First-principles data

* Mo, (001)-oriented slab, t ≈ 8 Å, outermost Mo atoms replaced with W: hybrid DFT (HSE06) work function 4.28 eV
* (001) monoclinic Nb₂W₈Mo surface [C2/m], film 6.8 angstroms in thickness: hybrid DFT (HSE06) work function 3.82 eV
* Pt4NiCu4, (001) film, about 7 Å thick (on the ordered crystal's own axes), with Au for the outermost Cu: DFT (PBEsol) work function 5.49 eV
* (101) tetragonal ordered Ta₀.₁Nb₀.₉ surface [P4/mmm], film 6.4 angstroms in thickness: r2SCAN+D3(BJ) work function 3.59 eV
* (110) tetragonal VWGeSi₃ surface [P4mm], film 4.5 angstroms in thickness: r2SCAN+SOC work function 4.45 eV
* (100) tetragonal BaIr₂As₂ surface [I4/mmm], film 8.1 angstroms in thickness: optB88-vdW (remark: doubtful) work function 3.24 eV
* (100) orthorhombic Cs₂PdTe₂ surface [Immm], film 6.1 angstroms in thickness: r2SCAN+rVV10 work function 2.79 eV
* TiTaMo2 [Cmcm], (110) surface, 10.3 Å film: DFT (PBEsol) work function 4.14 eV